Simulation summary

Task: estimate the DFT (r2SCAN) result for substitutional Ti on the Co sublattice at the Σ5 (310)/[001] STGB in fluorite CoSi2 (substituted for Co where the boundary is most open, one solute atom per 0.89 nm² of grain boundary) (remark: not checked against measurements; it has split into two defects; the solute relaxes over 1 Å off that site).
Answer: segregation energy from its most stable form, off the lattice sites beside an empty Co site, in bulk CoSi2 (negative if bound) -2.42 eV

Task: estimate the hybrid DFT (HSE06) result for Al on Zr's site next to interstitial H in HfZrO4 in Pc (polar orthorhombic phase, Hf and Zr in alternate (001) planes, charge +1, spin 1/2, about C1 symmetry, nucleus: O with 1 H at 0.98 Å, 1 Al at 1.93 Å, 1 Hf at 2.37 Å and 1 Zr at 2.61 Å, 2.76 Å from the atom with the most spin) (remark: a lower, rearranged state exists).
Answer: smallest-magnitude principal value of the ¹⁷O hyperfine tensor -2.17 MHz, ¹⁷O HFC principal value A_ii (second largest in magnitude) -2.23 MHz, largest-magnitude principal value of the ¹⁷O hyperfine tensor -12.9 MHz and core-polarization contribution to the ¹⁷O isotropic hyperfine coupling constant 2.70 MHz

Task: estimate the r2SCAN+rVV10//rev-vdW-DF2 result for Ru(C6H6)(chd) adsorbed on Al-terminated RuAl(100) precovered with 22.3 Ru per nm² (1.61 nm² cell, chd: 1,3-cyclohexadiene) (remark: the same calculation in rev-vdW-DF2 missed its lab check on clean surfaces; the surface itself rearranges; may include the slab's own magnetism; an adsorbate's ring lies on the surface, and has nearly left its metal; it may split as it lands; the search may have missed a lower arrangement of the layer).
Answer: chemisorption or physisorption energy (negative if bound) -6.94 eV

Q: What does hybrid DFT (HSE06) give for a Br(P) center in cubic boron phosphide (using elemental reference phases for the atomic chemical potentials) (remark: not checked against measurements)?
A: The formation energy (E_F = E_g/2) is 5.55 eV, the lowest-formation-energy charge state at midgap is 1 e, the formation energy at the VBM for charge state +2 is 3.63 eV, the formation energy at the VBM for charge state +1 is 4.57 eV and the formation energy at the VBM for charge state 0 is 6.03 eV.

Q: What does RPBE give for diffusion of the pair of substitutional Si and a vacancy on Al sites along the coincidence interface of Al3Sc(111) with O-terminated α-quartz SiO2(0001) (commensurate 3:4 interface supercell, rotated 30°, SiO2 strained 1.7%/1.7%) (remark: the same calculation in r2SCAN missed its lab check; an idealized interface; a lower structure may exist)?
A: The point-defect segregation energy from bulk Al3Sc (negative if exothermic) is -2.12 eV.

Task: estimate the optB86b-vdW result for a PtS2 monolayer on a polar single-layer CuBiP2S6 substrate (√3×√3 on 1×1, 30° twist, polar layer lattice-matched by strain, its polarization P directed away from PtS2, contact at its Cu-free surface) (remark: not checked against measurements).
Answer: lowest conduction-band energy of PtS2 referred to the vacuum on the polar-layer side of the heterostructure -4.282 eV

Task: estimate the r2SCAN + harmonic transition-state theory result for an N dangling bond (backed by three Ga) near the interface of SiO2 on the polar faces of Al0.25Ga0.75N (1.0 Å into the Al0.25Ga0.75N from interface 2, the N face, (000-1), of Al0.25Ga0.75N against SiO2, total charge 0, reaction: N-H + H′2 → N-H′ + HH′) (remark: one path at one site in one model; only H's modes are counted; no tunnelling; not checked against measurements).
Answer: ratio of forward rate constants for H and D, k_f(H)/k_f(D), at 125 °C 1.9, ratio of forward rate constants for H and D, k_f(H)/k_f(D), at 400 °C 2.1, deuterium kinetic isotope effect (k_H/k_D) for the backward reaction at 125 °C 1.9 and deuterium kinetic isotope effect (k_H/k_D) for the backward reaction at 400 °C 2.1

Task: estimate the DFT-PBEsol result for a 4-atom tungsten nucleus on the clean monoclinic WO3(001) surface (lowest-lying isomer found, unreacted with the support) (remark: the same calculation in r2SCAN+rVV10 missed its lab check; may include a change of the surface itself; an atom lies within the surface; rests on an intact structure that is metastable against reacting with the surface).
Answer: energy gain per atom on clustering of isolated adatoms (positive if clustering is favorable) -0.51 eV, E_(N−1) + E_1 − E_N (adsorbed clusters and isolated adatom) -0.70 eV, energy per atom relative to the bulk metal 2.12 eV and binding energy per atom relative to free atoms (positive = bound) 7.03 eV

Q: What does ωB97X-D3(BJ) give for the gas-phase abstraction Zn(CH3)2 + Cl → Zn(CH2)(CH3) + HCl?
A: The 298 K reaction entropy at 1 bar is 29.3 J/(mol K) and the ZPE correction to ΔH_rxn is -16.6 kJ mol⁻¹.

Task: estimate the DFT (r2SCAN) result for vacancy-assisted potassium migration in vanadium mononitride in P-6m2 (on the V sublattice, in a pair with one V vacancy) (remark: not checked against measurements; a structure wasn't relaxed in its final electronic state).
Answer: solute–vacancy binding enthalpy at 0 K (positive when the pair is bound) 1.17 eV

Task: estimate the RPBE on rescaled r2SCAN geometries result for P migration by the interstitial mechanism in Ti2N in P42/mnm (at rest P takes a site of N and pushes that atom out) (remark: not checked against measurements; the lowest interstitial has a host atom off its site, which may take a high barrier to reach; in the undisturbed crystal it would dissolve less, bind to vacancies more strongly and perhaps move faster; a lower path may have been missed; reaching this path from the most stable site may cost more).
Answer: [001] migration barrier ΔE_mig without zero-point vibrational energy (ZPVE) 0.63 eV and ZPE-corrected migration barrier in the [001] direction (ZPE from r2SCAN) 0.60 eV

Task: estimate the r2SCAN+rVV10//rev-vdW-DF2 result for Ir(CH2CHCH2)(CO)3 on H-precovered Ir(211) (5.5 H/nm²) (lateral cell area: 1.82 nm²) (remark: the same calculation in rev-vdW-DF2 missed its lab check on clean surfaces; an adsorbed state may be short-lived; it may split as it lands).
Answer: chemisorption or physisorption energy (negative if bound) -3.69 eV and change in E_ads with respect to the pristine surface (positive = less strongly bound) 1.02 eV